Simulation summary

According to DFT (PBEsol), $\mathrm{Hf_{Ti}}^{0}$ in orthorhombic CuHfTiSb$_3$ [Pmm2] (supercell size: 24 atoms) has a mean outward shift of the defect site's first shell of neighbours of 0.053 Å and a largest shift of a host atom of 0.067 Å.

According to DFT (PBE), a neutral Ba vacancy (site 2 of 2) in BaI2 [P31m] (27-atom cell) has a mean outward shift of the defect site's first shell of neighbours of 0.170 Å and a largest shift of a host atom of 0.555 Å.

At the DFT (PBEsol) level, $\mathrm{V_{Hf}}^{0}$ (site 2 of 2) in tetragonal ordered Hf$_{0.75}$Zr$_{0.25}$O$_2$ [P$\bar{4}$2m] (supercell size: 24 atoms) shows a mean outward shift of the defect site's first shell of neighbours of 0.064 Å and a largest shift of a host atom of 0.282 Å.

According to DFT (PBEsol), a neutral Si-on-C antisite (site 5 of 6) in TaSiC2 [P3m1] (36-atom cell) has a mean outward shift of the defect site's first shell of neighbours of 0.354 Å and a largest shift of a host atom of 0.662 Å.

At the DFT (PBEsol) level, $\mathrm{V_{Nb}}^{0}$ in trigonal HfNbN$_2$ [P3m1] (supercell size: 36 atoms) shows a mean outward shift of the defect site's first shell of neighbours of 0.103 Å and a largest shift of a host atom of 0.120 Å.

According to r2SCAN meta-GGA, $\mathrm{V_{Al}}^{0}$ in tetragonal ZnAlInSe$_4$ [I$\bar{4}$] (supercell size: 35 atoms) has a mean outward shift of the defect site's first shell of neighbours of -0.089 Å and a largest shift of a host atom of 0.098 Å.

According to DFT-LDA, $\mathrm{Al_{Nb}}^{0}$ in tetragonal AlNbCo$_6$ [P4/mmm] (supercell size: 32 atoms) has a mean outward shift of the defect site's first shell of neighbours of -0.037 Å and a largest shift of a host atom of 0.040 Å.

At the DFT (PBEsol) level, a neutral Se-on-Mg antisite in MgZn3S2Se2 [Amm2] (32-atom cell) shows a mean outward shift of the defect site's first shell of neighbours of 0.077 Å and a largest shift of a host atom of 0.198 Å.

According to DFT (PBE), a neutral Ag-on-Sb antisite (site 2 of 3) in La2AgCuSb4 [P-4m2] (32-atom cell) has a mean outward shift of the defect site's first shell of neighbours of -0.017 Å and a largest shift of a host atom of 0.096 Å.

According to DFT (PBE), $\mathrm{Te_{Ge}}^{0}$ in hexagonal GeSb$_2$Te$_4$ (supercell size: 28 atoms) has a mean outward shift of the defect site's first shell of neighbours of 0.113 Å and a largest shift of a host atom of 0.113 Å.

According to DFT (PBEsol), $\mathrm{V_{As}}^{0}$ in tetragonal Ga$_2$NAs [P$\bar{4}$m2] (supercell size: 32 atoms) has a mean outward shift of the defect site's first shell of neighbours of -0.315 Å and a largest shift of a host atom of 0.504 Å.

According to DFT (PBE), $\mathrm{V_{Sc}}^{0}$ in rhombohedral AgScS$_2$ [R3m] (supercell size: 28 atoms) has a mean outward shift of the defect site's first shell of neighbours of 0.072 Å and a largest shift of a host atom of 0.563 Å.

At the r2SCAN meta-GGA level, $\mathrm{V_{Mg}}^{0}$ in spinel MgIn$_2$O$_4$ (supercell size: 28 atoms) shows a mean outward shift of the defect site's first shell of neighbours of 0.183 Å and a largest shift of a host atom of 0.186 Å.

According to r2SCAN meta-GGA, $\mathrm{V_{Sc}}^{0}$ in rhombohedral ScBiAl$_2$O$_6$ [R3] (supercell size: 40 atoms) has a mean outward shift of the defect site's first shell of neighbours of 0.235 Å and a largest shift of a host atom of 0.300 Å.

According to DFT (PBE), a neutral Bi vacancy in Rb2Mg2SbBi [P4mm] (24-atom cell) has a mean outward shift of the defect site's first shell of neighbours of -0.102 Å and a largest shift of a host atom of 0.111 Å.

According to DFT (PBE), $\mathrm{V_{In}}^{0}$ (next to 1 As and 3 P) in trigonal In$_2$AlPAs$_2$ [P3m1] (supercell size: 24 atoms) has a mean outward shift of the defect site's first shell of neighbours of -0.166 Å and a largest shift of a host atom of 0.178 Å.